## rocksalt HfN (Fm-3m)
optB88-vdW//rev-vdW-DF2 results
remark: not checked against measurements
formation energy: -1.87 eV/atom
experimental value: formation enthalpy = -88.2 kcal/mol (B1, 298 K)